Simulation summary

## free-standing (001) slab of monoclinic (P21/c) Hf0.5Zr0.5O2 with 6 cation layers, Hf/Zr/Hf/Zr plane sequence, 2 O replaced per side per 27 Å² cell, with 2 F for every O removed
LDA on r²SCAN+rVV10 geometries results
remark: not checked against measurements
surface energy (mean of both faces, relative to the crystal and free HF and H2O at 0 K): -1.03 J/m2
energy relative to the bulk monoclinic (P21/c) phase and free HF and H2O at 0 K: -285.1 meV per cation
energy of the crystal that it was cut from relative to the bulk monoclinic (P21/c) phase: 0.3 meV per cation
energy change from the bare film (per O replaced by 2 F, taking up HF and giving off H2O, negative if favorable): -2.438 eV
magnitude of the difference between its faces' vacuum levels: 0.02 eV